| Crystal | System | Method | Remark | Result |
|---|---|---|---|---|
| an isolated pair of neutral Te and Xe atoms | lowest electronic state found, relative to the separate atoms | scalar-relativistic Hartree-Fock | not checked against measurements | V(r = 3.75 Å) 0.135 eV |
| single Ni atom on free-standing monolayer 1H-MoTe₂ with a single Mo vacancy | - | r2SCAN+rVV10 | this method missed its lab check | E_sheet + E_free atom − E_sheet+atom at the most stable site 6.47 eV; saddle-point energy for passing through, measured from the free-atom limit -6.25 eV; most favourable site energy per Ni atom relative to bulk Ni -1.62 eV; formation energy of the pass-through transition state, referenced to bulk Ni -1.41 eV |